Calculated properties

rhombohedral Ga₂O₃(011̄2)/monoclinic La₂SiO₅(100) heterointerface
functional: r²SCAN+rVV10 with HSE06 band edges
ΔE_v (Ga₂O₃ relative to La₂SiO₅): 0.33 eV
ΔE_c (Ga₂O₃ relative to La₂SiO₅): -1.28 eV